DFT results

DD-RSH-CAM predicts that a substitutional B impurity at the Ga site in ordered Ga0.75Al0.25P [P-43m] (ordered alloy) has a sole stable charge state of 0.00 e.

hybrid DFT (HSE06) gives a substitutional Mo impurity at the Ge site in ordered Ge0.25Si0.75 [P-4m2] (ordered alloy) (remark: this method missed its lab check) a sole stable charge state of 0.00 e.

DD-RSH-CAM gives Sr on Cd's site in zinc-blende CdTe [F-43m] a sole stable charge state of 0.00 e.

hybrid DFT (HSE06) predicts that a substitutional Ce impurity at the Al site in ordered In0.25Al0.75P [P-43m] (ordered alloy) (remark: not checked against measurements) has a sole stable charge state of 0.00 e.

r²SCAN with HSE06 band edges predicts that a substitutional Gd impurity at the Al site in Al3YN4 [Cm] (alloy with ordered site occupancy, 2a crystallographic site with 4 adjacent nitrogen atoms, 1.96 Å away on average) has a sole stable charge state of 0.00 e.

DD-RSH-CAM predicts that a substitutional Er impurity at the Al site in ordered AlSb0.125As0.875 [F-43m] (ordered-alloy host, Wyckoff position 16e, coordinated by 4 As atoms (mean bond length 2.48 Å)) has a sole stable charge state of 0.00 e.

hybrid DFT (HSE06) predicts that Cd on Zn's site in zinc-blende ZnS [F-43m] has a sole stable charge state of 0.00 e.

DD-RSH-CAM gives Al on Sb's site in BiSbTe3 [P2/m] (an ordered alloy) (remark: a further charge may be stable; this method missed its lab check) a sole stable charge state of 0.00 e.

DD-RSH-CAM gives a substitutional B impurity at the Ga site in luzonite Ga0.75Al0.25As (ordered alloy) a sole stable charge state of 0.00 e.

r²SCAN+rVV10 with HSE06 band edges predicts that Ar in an interstitial position in ordered AlSb0.75As0.25 [P-43m] (ordered alloy) (remark: a lower state may be missing) has a sole stable charge state of 0.00 e.

r²SCAN+rVV10 with HSE06 band edges gives a substitutional Be impurity at the Mg site in ordered Mg0.5Zn0.5Se [P-4m2] (ordered alloy) a sole stable charge state of 0.00 e.

hybrid DFT (HSE06) predicts that interstitial Ar in zinc-blende InSb [F-43m] (remark: a lower state may be missing; this method missed its lab check) has a sole stable charge state of 0.00 e.

hybrid DFT (HSE06) gives a substitutional Sr impurity at the Pb site in galena (lead monosulfide) [Fm-3m] (remark: this method missed its lab check) a sole stable charge state of 0.00 e.

DD-RSH-CAM gives a substitutional La impurity at the In site in ordered In0.5Al0.5P [P-4m2] a sole stable charge state of 0.00 e.